{"formula": "monoclinic ZnGaInO4", "sg": "P2/m", "case": "vanadium-on-Ga substitution, Ga and Zn ordered in rows, charge 0, spin 1, about Cs symmetry, nucleus: In with 6 O at 2.15 to 2.21 Å, 3.63 Å from the atom with the most spin, mean of 2 alike", "xc": "DD-PBE0 on HSE06 geometries", "e²Qq/h of ¹¹⁵In [MHz]": 150, "local spin population from Voronoi analysis [electrons]": 0.002}
{"formula": "bixbyite In2O3", "sg": "Ia-3", "case": "nearest-neighbor Ti_In–C_O pair, charge +2, spin 1/2, on the In site with 6 O at a mean 2.19 Å, about C1 symmetry, nucleus: In with 5 O at 2.09 to 2.18 Å, 3.5 Å from the atom with the most spin", "xc": "PBEsol on HSE06 geometries", "e²Qq/h of ¹¹⁵In [MHz]": 300, "local spin population from Voronoi analysis [electrons]": 0.005}